First-principles data

Compound	Symmetry	Case	Method	Remark	Isotropic ⁸⁹Y hyperfine coupling a [MHz]	Axial ⁸⁹Y hyperfine coupling b (A∥ = a + 2b) [MHz]
cubic Y$_2$O$_3$	Ia$\bar{3}$	Fe at the Y position ($\mathrm{Fe_{Y}}$), charge +1, spin 2, on the Y site with 6 O at a mean 2.28 Å, about Ci symmetry, nucleus: Y with 6 O at 2.23 to 2.33 Å, 4.01 Å from the atom with the most spin, mean of 2 alike	PBEsol on HSE06 geometries	hardly checked against measurements for such a metal; the isotropic part lacks core polarization	-0.65	-0.16
HfZrO$_4$	Pc	pair made of Y at the Hf position and Sr at the Hf position ($\mathrm{Y_{Hf}}$–$\mathrm{Sr_{Hf}}$), polar orthorhombic phase, Hf and Zr in alternate (001) planes, charge 0, spin 1/2, about C1 symmetry, nucleus: Y with 8 O at 2.11 to 2.53 Å, part of the defect, 4.35 Å from the atom with the most spin	HSE06 hybrid DFT	a lower, rearranged state exists; the isotropic part lacks core polarization	-0.43	-0.30